Simulation summary

[transition-state theory on HSE06-D3(BJ)//r²SCAN+rVV10] α-cristobalite SiO2(101) terminated by 4.9 non-geminal single silanol groups per nm², reaction O-Sb(NMe2)2* + H → O-Sb(NMe2)(NMeCH2)* + H2 (hydrogen abstraction by a radical; following O-H* + Sb(NMe2)3 → O-Sb(NMe2)2* + HNMe2; the grafted Sb is bonded to one O of the surface), A = 1.63 nm² per surface cell (remark: not checked against measurements): log₁₀ of the rate of crossing the barrier from the gas, per free site, in s⁻¹, at p = 1 Torr and T = 100 °C = 4.9, log₁₀ of the rate of crossing the barrier from the gas, per free site, in s⁻¹, at p = 1 Torr and T = 200 °C = 4.9, log₁₀ of the rate of crossing the barrier from the gas, per free site, in s⁻¹, at p = 1 Torr and T = 300 °C = 5.0, log₁₀ of the rate of crossing the barrier from the gas, per free site, in s⁻¹, at p = 1 Torr and T = 400 °C = 5.0